Calculated properties

Formula & Symmetry & Case & Theory & Remark & Principal ²⁹Si hyperfine value (smallest in size) [MHz] & Principal ²⁹Si hyperfine value (middle in size) [MHz] & Principal ²⁹Si hyperfine value (largest in size) [MHz] \\
\hline
4H-SiC & P6$_{3}$mc, No. 186 & antisite C on the Si sublattice neighboring Mg at the Si position (C$_{Si}$–Mg$_{Si}$), 4H polytype, charge 0, spin 1, on the hexagonal site of Si and the quasi-cubic site of Si, about C1 symmetry, nucleus: Si with 4 C at 1.82 to 1.89 Å, 1.86 Å from the atom with the most spin & HSE06 & the ground state is unsure; the isotropic part lacks core polarization & 20.0 & 20.2 & 21.1 \\
hafnon (HfSiO$_{4}$) & - & Al at the Si position neighboring a H interstitial defect (Al$_{Si}$–H$_{i}$), charge -1, spin 1/2, about C1 symmetry, nucleus: Si with 4 O at 1.63 to 1.64 Å, 1.95 Å from the atom with the most spin & HSE06 & this charge is never the stable one; the isotropic part lacks core polarization & 21.9 & 26.5 & 27.0 \\